DFT results

NaCu3O2 [R-3m, No. 166], on the lattice of InCu3O2; PBEsol (remark: doubtful); average of the 2 shortest interatomic distances from the Na site 2.443 angstrom
Cs2NaCuO2 [C2/m, No. 12]; PBEsol; average of the 2 shortest interatomic distances from the Na site 2.196 angstrom